1. diffusion of the interstitial F along the (211) twin boundary in C11b WSi2: GGA-PBEsol (remark: not checked against measurements; some host atoms leave their sites in the lowest form) energy of the defect at the boundary minus that of the same defect in bulk WSi2 -3.11 eV